We ran r²SCAN on Mg3Ag2Ga2 (Immm) and found that its interband imaginary permittivity ε″ at 0.5 eV is 75, its interband imaginary permittivity ε″ at 0.75 eV is 43, its interband imaginary permittivity ε″ at 1 eV is 45, its interband imaginary permittivity ε″ at 1.25 eV is 44, its interband imaginary permittivity ε″ at 1.5 eV is 33 and its interband imaginary permittivity ε″ at 2 eV is 29.
We ran r²SCAN on LaYB12 (P4/mmm) and found that its interband imaginary permittivity ε″ at 3 eV is 6.1 and its interband imaginary permittivity ε″ at 5 eV is 9.4.
We ran r²SCAN on Ir3 Ti5 (P4/mmm, No. 123) and found that its interband imaginary permittivity ε″ at 3 eV is 20 and its interband imaginary permittivity ε″ at 5 eV is 13.
We ran r²SCAN on Na2MgCrH6 (P4/mmm) and found that its interband imaginary permittivity ε″ at 0.5 eV is 3.4, its interband imaginary permittivity ε″ at 0.75 eV is 1.6, its interband imaginary permittivity ε″ at 1 eV is 1.4, its interband imaginary permittivity ε″ at 1.25 eV is 1.0, its interband imaginary permittivity ε″ at 1.5 eV is 0.92 and its interband imaginary permittivity ε″ at 2 eV is 0.41.